According to r2SCAN, LaRhGa3 (Cmcm) has a formation energy of -0.8 eV atom⁻¹. According to r2SCAN, Ga1 Ge1 Sr1 (P-6m2) has a formation energy of -0.6 eV atom⁻¹. According to r2SCAN, Al1 K1 O4 Ti1 (Pna21) has a formation energy of -3.0 eV atom⁻¹. According to PBEsol, C3 Mg2 O3 Ti4 (P-3m1) has a formation energy of -1.8 eV atom⁻¹. At the r2SCAN level, Ge4 Pd3 Th2 (Cmcm) shows a formation energy of -0.8 eV atom⁻¹. According to r2SCAN, Al1 P1 S1 Zn1 (R3m) has a formation energy of -0.9 eV atom⁻¹. At the r2SCAN level, Al2 Cu1 Ho1 (R-3m) shows a formation energy of -0.5 eV atom⁻¹. At the r²SCAN+rVV10 level, La3Si3F2 (Cmcm) shows a formation energy of -2.0 eV atom⁻¹. According to r2SCAN, Cu1 Fe1 In1 Pd5 (P4/mmm) has a formation energy of -0.3 eV atom⁻¹. According to r²SCAN+rVV10, Au1 C4 Rb1 (P6/mmm) has a formation energy of -0.1 eV atom⁻¹. At the optB86b-vdW level, SiBr3 (R-3) shows a formation energy of -0.7 eV atom⁻¹. At the r2SCAN level, Ga1 S2 Y1 (R3m) shows a formation energy of -1.5 eV atom⁻¹. At the r2SCAN level, Na3PtH3Cl (Pmmm) shows a formation energy of -0.8 eV atom⁻¹. According to r²SCAN+D4, HgV2O6 (C2/m) has a formation energy of -2.1 eV atom⁻¹. According to r2SCAN, SrBi2Ta2O9 (I4/mmm) has a formation energy of -2.6 eV atom⁻¹. According to r2SCAN, EuGe2-type SrGe2 has a formation energy of -0.6 eV atom⁻¹. At the r2SCAN level, Cu1 Ge3 Nb4 (I4/mcm) shows a formation energy of -0.4 eV atom⁻¹. At the r2SCAN level, Na1 O6 Te1 U1 (Cm) (NM calculation) shows a formation energy of -2.2 eV atom⁻¹. At the r²SCAN+rVV10 level, KCu4As2 (R-3m) shows a formation energy of -0.2 eV atom⁻¹. According to r2SCAN, F4 Ti1 (I4/mmm) has a formation energy of -3.6 eV atom⁻¹. When F4 Ti1 (amorphous) is measured, the formation enthalpy is -1649.3 kJ/mol, or -3.4188 eV/atom (298 K). According to r²SCAN+rVV10, B2 Na2 Se7 (C2/c) has a formation energy of -0.5 eV atom⁻¹. According to r2SCAN, Cs3 Na1 O4 Ti1 (P213) has a formation energy of -2.1 eV atom⁻¹. According to r2SCAN, Ga1 Yb1 (Pm-3m) has a formation energy of -0.6 eV atom⁻¹. At the r2SCAN level, B1 Ir2 (P63/mmc) shows a formation energy of -0.2 eV atom⁻¹. At the HSE06+D3 level, LiZrCl4 (P2/m) shows a formation energy of -2.0 eV atom⁻¹. At the r2SCAN level, Hg4 In1 Tl2 (R-3m) shows a formation energy of 0.0 eV atom⁻¹. According to r²SCAN+rVV10, N3 Sr1 Zr2 (P-3m1) has a formation energy of -1.8 eV atom⁻¹. At the r²SCAN+rVV10 level, As1 Si1 (P63/mmc) shows a formation energy of -0.1 eV atom⁻¹. According to r²SCAN+rVV10, Pt1 Se4 Zr1 (P2/c) has a formation energy of -0.9 eV atom⁻¹. At the r²SCAN+rVV10 level, Ag1 Cl3 Cs1 (I4/mmm) shows a formation energy of -1.4 eV atom⁻¹. According to PBEsol, La2Cu (P63/mmc) has a formation energy of 0.1 eV atom⁻¹. At the r2SCAN level, La1 Si4 Y1 (P6/mmm) shows a formation energy of -0.6 eV atom⁻¹.